DFT results

When wurtzite Al0.75Sc0.25N with Zn on 2.08% of the cation sites and Si on 2.08% of the cation sites (stress-free, one quasi-random Al34Sc12SiZnN48 cell) is calculated with r²SCAN+rVV10, the crystallographic density is 3.426 g/cm³, the effective frequency of polar phonons polarized perpendicular to c is 623 cm⁻¹ and the effective polar phonon frequency along the c axis is 520 cm⁻¹.
We ran r²SCAN+rVV10 on dual cation-doped m-HfO2 (P21/c) with Y on 6.25% and Ti on 3.12% of cation sites and charge-compensating vacancies on 1.56% of O sites (relaxed lattice parameters and positions (zero stress), one Hf29Y2TiO63 SQS, no configurational averaging) and found that its crystallographic density is 9.634 g/cm³ and its ω_eff of the polar phonons is 342 cm⁻¹.
When Be-doped wurtzite ZnO with Be on 4.17% of cation sites (relaxed lattice parameters and positions (zero stress), one Zn46Be2O48 SQS, no configurational averaging) is calculated with r²SCAN+rVV10, the crystallographic density is 5.731 g/cm³, the effective frequency of polar phonons polarized perpendicular to c is 413 cm⁻¹ and the effective polar phonon frequency along the c axis is 394 cm⁻¹.
When wurtzite GaN with Ca on 16.7% of the cation sites and Hf on 16.7% of the cation sites ((0001) film at +2% biaxial strain, one quasi-random Ga32Ca8Hf8N48 cell) is calculated with r²SCAN+rVV10, the crystallographic density is 6.158 g/cm³, the effective frequency of polar phonons polarized perpendicular to c is 471 cm⁻¹ and the effective polar phonon frequency along the c axis is 407 cm⁻¹.
We ran r²SCAN+rVV10 on Be-doped wurtzite ZnO with Be on 25% of cation sites ((0001) film, 0% biaxial strain, one Zn36Be12O48 SQS) and found that its crystallographic density is 5.436 g/cm³, its effective frequency of polar phonons polarized perpendicular to c is 456 cm⁻¹ and its effective polar phonon frequency along the c axis is 421 cm⁻¹.
When P21/c HfO2 with 6.25% of the cations replaced by La, charge-balanced by O vacancies at 1.56% site concentration (film constrained in plane to the (001) net of the polar phase, biaxially strained by -2%, own lowest-energy orientation, alloy modeled by one Hf30La2O63 SQS) is calculated with r²SCAN+rVV10, the crystallographic density is 10.209 g/cm³ and the ω_eff of the polar phonons is 348 cm⁻¹.
We ran r²SCAN+rVV10 on monoclinic P21/c ZrO2 with 6.25% La substitution on the cation sublattice and, on the O sublattice, 1.56% charge-compensating plus 3.12% uncompensated vacancies (relaxed lattice parameters and positions (zero stress), one Zr30La2O61 SQS, no configurational averaging) and found that its crystallographic density is 5.859 g/cm³ and its ω_eff of the polar phonons is 337 cm⁻¹.
When La-doped wurtzite Al0.67Sc0.33N with La on 16.7% of cation sites ((0001) film, +2% biaxial strain, one Al24Sc16La8N48 SQS) is calculated with r²SCAN+rVV10, the crystallographic density is 4.114 g/cm³, the effective frequency of polar phonons polarized perpendicular to c is 460 cm⁻¹ and the effective polar phonon frequency along the c axis is 390 cm⁻¹.
We ran r²SCAN+rVV10 on wurtzite GaN alloyed with Zn and Ti at 8.33% and 8.33% of the cation sites, respectively ((0001) film, +2% biaxial strain, one Ga40Zn4Ti4N48 SQS) and found that its crystallographic density is 5.758 g/cm³, its effective frequency of polar phonons polarized perpendicular to c is 513 cm⁻¹ and its effective polar phonon frequency along the c axis is 482 cm⁻¹.
We ran r²SCAN+rVV10 on HfO2:Sn (12.5 cat%) in the monoclinic P21/c phase (relaxed lattice parameters and positions (zero stress), one Hf28Sn4O64 SQS, no configurational averaging) and found that its crystallographic density is 9.825 g/cm³ and its ω_eff of the polar phonons is 343 cm⁻¹.
When t-HfO2:Sr (P42/nmc) with 6.25% Sr on the cation sublattice and 3.12% charge-compensating V_O on the O sublattice (film constrained in plane to the (111) net of the polar phase, biaxially strained by -2%, own lowest-energy orientation, alloy modeled by one Hf30Sr2O62 SQS) is calculated with r²SCAN+rVV10 (remark: the tetragonal cell is distorted, and is tetragonal only on average), the crystallographic density is 10.167 g/cm³ and the ω_eff of the polar phonons is 263 cm⁻¹.
When P21/c HfO2 with 12.5% of the cations replaced by Al, charge-balanced by O vacancies at 3.12% site concentration (film constrained in plane to the (111) net of the polar phase, biaxially strained by 0%, own lowest-energy orientation, alloy modeled by one Hf28Al4O62 SQS) is calculated with r²SCAN+rVV10, the crystallographic density is 9.217 g/cm³ and the ω_eff of the polar phonons is 298 cm⁻¹.
We ran r²SCAN+rVV10 on tetragonal (P42/nmc) HfO2 with Y on 6.25% of the cation sites and compensating vacancies on 1.56% of the O sites (clamped to the polar phase's (111) plane at -2% biaxial strain, in its own lowest orientation, one quasi-random Hf30Y2O63 cell) (remark: the tetragonal cell is distorted, and is tetragonal only on average) and found that its crystallographic density is 10.152 g/cm³ and its ω_eff of the polar phonons is 241 cm⁻¹.
When the polar Pca2₁ phase of ZrO2 with 6.25 cat.% Pb and compensating vacancies on 3.12% of O sites (relaxed lattice parameters and positions (zero stress), one Zr30Pb2O62 SQS, no configurational averaging) is calculated with r²SCAN+rVV10, the crystallographic density is 6.274 g/cm³ and the ω_eff of the polar phonons is 295 cm⁻¹.
We ran GGA-PBEsol on a random distribution of interstitial oxygen in orthorhombic nickel monosilicide (space group Pnma, orthorhombic) (concentration of 12.0 per 100 host sites) (remark: a cell changed shape, which a film might not allow; not fully relaxed) and found that its volumetric mass density is 5.76 g/cm³ and its relative volume difference from the pristine crystal with the same number of sites (uncertain by 0.5 percentage points or more) is 10.4 %.
When t-phase Hf0.25Zr0.75O2 (space group P42/nmc) with 3.12 cation% Ce (relaxed lattice parameters and positions (zero stress), one Zr24Hf7CeO64 SQS, no configurational averaging) is calculated with r²SCAN+rVV10, the crystallographic density is 7.100 g/cm³ and the ω_eff of the polar phonons is 196 cm⁻¹.
We ran GGA-PBEsol on random substitution of titanium by aluminum in tetragonal titanium trialuminide (space group I4/mmm, tetragonal) (D0_22 phase, defects on 12% of Ti sites, or 3.1 per 100 total sites) and found that its volumetric mass density is 3.34 g/cm³ and its relative volume difference from the pristine crystal with the same number of sites (uncertain by 0.5 percentage points or more) is 0.6 %.
We ran r²SCAN+rVV10 on P21/c Hf0.5Zr0.5O2 with 9.38% of the cations replaced by Cd, charge-balanced by O vacancies at 4.69% site concentration (relaxed lattice parameters and positions (zero stress), one Zr15Hf14Cd3O61 SQS, no configurational averaging) and found that its crystallographic density is 7.697 g/cm³ and its ω_eff of the polar phonons is 331 cm⁻¹.
When randomly placed Si atoms on Ti sites in TiSi (space group Pnma) (3.1 per 100 lattice sites, or 6% of the Ti sites) is calculated with GGA-PBEsol, the volumetric mass density is 4.26 g/cm³ and the relative volume difference from the pristine crystal with the same number of sites (uncertain by 0.5 percentage points or more) is 0.4 %.
When P21/c HfO2 with 6.25% of the cations replaced by Al, charge-balanced by O vacancies at 1.56% site concentration (film constrained in plane to the (001) net of the polar phase, biaxially strained by +3%, own lowest-energy orientation, alloy modeled by one Hf30Al2O63 SQS) is calculated with r²SCAN+rVV10, the crystallographic density is 9.629 g/cm³ and the ω_eff of the polar phonons is 336 cm⁻¹.
When t-Hf0.5Zr0.5O2:Dy (P42/nmc) with 18.8% Dy on the cation sublattice and 4.69% charge-compensating V_O on the O sublattice (relaxed lattice parameters and positions (zero stress), one Hf13Zr13Dy6O61 SQS, no configurational averaging) is calculated with r²SCAN+rVV10 (remark: the tetragonal cell is distorted, and is tetragonal only on average; nearer to cubic than to tetragonal), the crystallographic density is 8.355 g/cm³ and the ω_eff of the polar phonons is 253 cm⁻¹.
When solid Ga2(C11H19N2)(OMe)(Me)4 (C11H19N2 has SMILES CC(C)(C)c1cc(C(C)(C)C)[n-]n1) (molecular crystal, space group P21/c, Z = 4 in the primitive cell) is calculated with rev-vdW-DF2, the dens. is 1.426 g/cm³ and the lattice parameter along the unique axis is 9.054 Å.
When P21/c Hf0.5Zr0.5O2 with 3.12% of the cations replaced by Ba, charge-balanced by O vacancies at 1.56% site concentration (film constrained in plane to the (111) net of the polar phase, biaxially strained by -1%, own lowest-energy orientation, alloy modeled by one Zr16Hf15BaO63 SQS) is calculated with r²SCAN+rVV10 (remark: the monoclinic phase is strongly distorted), the crystallographic density is 7.808 g/cm³ and the ω_eff of the polar phonons is 265 cm⁻¹.
We ran r²SCAN on amorphous TaC (remark: not checked against measurements; a learned potential made the glass) and found that its density is 13.17 g/cm³ and its rough bulk modulus is 240 GPa.
We ran r²SCAN+rVV10 on In-doped wurtzite AlN with In on 33.3% of cation sites ((0001) film, 0% biaxial strain, one Al32In16N48 SQS) and found that its crystallographic density is 4.907 g/cm³, its effective frequency of polar phonons polarized perpendicular to c is 586 cm⁻¹ and its effective polar phonon frequency along the c axis is 548 cm⁻¹.
When Sn-substituted Pca2₁ Hf0.5Zr0.5O2, 12.5% of cation sites (relaxed lattice parameters and positions (zero stress), one Hf14Zr14Sn4O64 SQS, no configurational averaging) is calculated with r²SCAN+rVV10, the crystallographic density is 8.159 g/cm³ and the ω_eff of the polar phonons is 302 cm⁻¹.
When monoclinic (P21/c) HfO2 with Zr on 75% of the cation sites, with the dopants filling adjacent cation planes in turn, normal to the polar phase's c axis (stress-free, Zr24Hf8O64 cell) is calculated with r²SCAN+rVV10, the crystallographic density is 6.915 g/cm³ and the ω_eff of the polar phonons is 349 cm⁻¹.
When the polar Pca2₁ phase of Hf0.5Zr0.5O2 with 18.8 cat.% Sb and compensating vacancies on 4.69% of O sites (relaxed lattice parameters and positions (zero stress), one Hf13Zr13Sb6O61 SQS, no configurational averaging) is calculated with r²SCAN+rVV10, the crystallographic density is 7.805 g/cm³ and the ω_eff of the polar phonons is 289 cm⁻¹.
When amorphous Ti60Ni40 (NM calculation) is calculated with PBEsol on rescaled r²SCAN cells (remark: not checked against measurements; a learned potential made the glass), the mass-to-volume ratio is 6.19 g/cm³.
We ran r²SCAN+rVV10 on t-HfO2:Mg (P42/nmc) with 3.12% Mg on the cation sublattice and 1.56% charge-compensating V_O on the O sublattice (film constrained in plane to the (001) net of the polar phase, biaxially strained by -3%, own lowest-energy orientation, alloy modeled by one Hf31MgO63 SQS) (remark: the tetragonal cell is distorted, and is tetragonal only on average) and found that its crystallographic density is 10.571 g/cm³ and its ω_eff of the polar phonons is 260 cm⁻¹.
We ran r²SCAN+rVV10 on Sr-Ta co-doped m-ZrO2 (P21/c), 3.12 cat% Sr and 6.25 cat% Ta (relaxed lattice parameters and positions (zero stress), one Zr29Ta2SrO64 SQS, no configurational averaging) and found that its crystallographic density is 6.095 g/cm³ and its ω_eff of the polar phonons is 341 cm⁻¹.
We ran r²SCAN+rVV10 on wurtzite GaN alloyed with Li and Si at 8.33% and 16.7% of the cation sites, respectively (relaxed lattice parameters and positions (zero stress), one Ga36Si8Li4N48 SQS, no configurational averaging) and found that its crystallographic density is 5.466 g/cm³, its effective frequency of polar phonons polarized perpendicular to c is 561 cm⁻¹ and its effective polar phonon frequency along the c axis is 552 cm⁻¹.